monoclinic gold(I) iodide (C2/m, #12), two-dimensional (2D) nanosheet, 2 layers thick | DFT (LDA) | ionization potential: 4.80 eV
monoclinic Al8As7Sb (Cm, #8), neutral As vacancy (VAs) (site 1 of 7), 48 atoms per supercell, pure elements as reference | DFT-PBEsol (remark: doubtful) | ΔE_f: 3.62 eV
hexagonal Nb6CuAs2 (P-62m, #189) | MACE-MPA-0 (machine-learned potential) (remark: doubtful: the cell is unstable against strain in DFT) | compression modulus: 175 GPa
FePt4Ni4 (I4/mmm), neutral Pt vacancy, 27-atom cell | DFT-r2SCAN | average outward displacement of the defect's nearest neighbors: -0.040 Å | displacement d_max of the most displaced host atom: 0.082 Å